A-type La2O3, nearest-neighbor Al_La–Sr_La pair, charge 0, spin 1/2, about C1 symmetry, nucleus: La with 7 O at 2.36 to 2.78 Å, 2.71 Å from the atom with the most spin; PBEsol on HSE06 geometries (remark: a lower, rearranged state exists; the isotropic part lacks core polarization); isotropic ¹³⁹La hyperfine coupling a: -10.5 MHz; axial ¹³⁹La hyperfine coupling b (A∥ = a + 2b): -1.19 MHz